Computed values

bare non-crystalline Al$_2$O$_3$, Cl atom (bonded to B, and to Al of the surface; one of 2 alike) of intact adsorbed BCl3, adsorption density 0.90 nm⁻²; PBEsol ΔSCF on r²SCAN+rVV10 geometries (remark: not checked against measurements; one small patch, and a learned potential made the glass; at best metastable, as a reacted form is lower; a bond of the surface opens); Cl 2p3/2 BE shift (reference: Cl attached to B in BCl$_3$ vapor): -1.36 eV
hydroxylated anatase TiO$_2$(001) slab with 4.7 terminally bound OH per nm² of surface, Cl atom (bonded to Si) of intact adsorbed SiHCl3, adsorption density 0.78 nm⁻²; r²SCAN ΔSCF on r²SCAN+rVV10 geometries (remark: not checked against measurements; the real surface's full reconstruction is left out); Cl 2p3/2 BE shift (reference: Cl attached to Si in SiHCl$_3$ vapor): -1.46 eV; initial-state term of ΔE$_B$(Cl 2p3/2) relative to Cl attached to Si in SiHCl$_3$ gas: -0.17 eV; Cl 2p3/2 core-level shift minus its initial-state part, relative to Cl bonded to Si in gas-phase SiHCl$_3$: -1.29 eV
NH$_2$- and NH-covered beta-phase Si$_3$N$_4$(0001) (6.0 and 6.0 per nm², respectively), Cl atom (in Cl4H5HfN3Ta; bonded to Ta; Cl-Ta 2.42 Å; one of 3 alike) of the adsorbed product of the step Hf-N-H* + TaCl5 → Hf-N-TaCl4* + HCl (earlier: HfCl4 binds at N-H and loses Cl as HCl, then NH3 replaces the grafted group's Cl with NH2, releasing HCl (three times)), adsorption density 0.67 nm⁻²; r²SCAN ΔSCF on r²SCAN+rVV10 geometries (remark: not checked against measurements; the product may have lower forms); Cl 2p3/2 CLS relative to gas-phase TaCl$_5$ (Cl bonded to Ta, averaged over 5 atoms): -4.00 eV; initial-state Cl 2p3/2 core-level shift vs. Cl bonded to Ta in gas-phase TaCl$_5$, averaged over 5 such atoms: -3.15 eV; final-state component of the Cl 2p3/2 core-level shift (CLS) vs. Cl bonded to Ta in gas-phase TaCl$_5$, mean of 5 such atoms: -0.85 eV
Si(111), with one OH on each top Si atom, Cl atom (no bond to the surface; accepting 3 H bonds from O) of reacted ZrCl4 (split into Cl3Zr (on O) and Cl (with no bond to the surface)), coverage 0.87 per nm²; HSE06 ΔSCF on r²SCAN+rVV10 geometries (remark: not checked against measurements; an idealized termination; other products may be lower); Cl 2p3/2 BE shift (reference: Cl attached to Zr in ZrCl$_4$ vapor): -4.01 eV
pristine Co(0001), Cl atom (bonded to 3 Co of the surface; one of 2 alike) of reacted WCl6 (split into Cl4W (on Co) and 2 × Cl (on Co)), adsorption density 1.19 nm⁻²; RPBE ΔSCF on r²SCAN+rVV10 geometries (remark: not checked against measurements; other products may be lower); Cl 2p3/2 BE shift (after adding the work function of the surface without adsorbates, reference: Cl attached to W in WCl$_6$ vapor): -2.18 eV
pristine Ta(110), Cl atom (in AlCl2; bonded to Al) of the adsorbed product of the step AlCl3 → AlCl2* + Cl*, adsorption density 0.81 nm⁻²; r²SCAN ΔSCF on r²SCAN+rVV10 geometries (remark: not checked against measurements; the product may have lower forms; a charge-transfer final state, so the main line may lie higher); Cl 2p3/2 BE shift (after adding the work function of the surface without adsorbates, reference: Cl attached to Al in AlCl$_3$ vapor): -2.80 eV; electronic relaxation part of the work-function-corrected chlorine 2p3/2 XPS shift vs. Cl attached to Al in AlCl$_3$ vapour (Φ of the adsorbate-free surface added): -2.22 eV
pristine Ru(0001), Cl atom (bonded to P, and to Ru of the surface; one of 2 alike) of intact adsorbed PCl3, adsorption density 0.99 nm⁻²; RPBE ΔSCF on r²SCAN+rVV10 geometries (remark: not checked against measurements; at best metastable, as a reacted form is lower); Cl 2p3/2 BE shift (after adding the work function of the surface without adsorbates, reference: Cl attached to P in PCl$_3$ vapor): -2.46 eV
(2×2) phase of fcc-site O on Ir(111) at 1/4 ML coverage, Cl atom (bonded to Ir of the surface) of reacted MoCl5 (split into Cl4Mo (on Ir and O) and Cl (on Ir)), adsorption density 0.98 nm⁻²; r²SCAN ΔSCF on r²SCAN+rVV10 geometries (remark: not checked against measurements; other products may be lower); Cl 2p3/2 BE shift (after adding the work function of the surface without adsorbates, reference: Cl attached to H in HCl vapor): -4.91 eV; Cl 2p3/2 BE shift, initial-state part (adsorbate-free surface WF added, reference: Cl bonded to H in gas-phase HCl): -0.39 eV; electronic relaxation part of the work-function-corrected chlorine 2p3/2 XPS shift vs. Cl attached to H in HCl vapour (Φ of the adsorbate-free surface added): -4.52 eV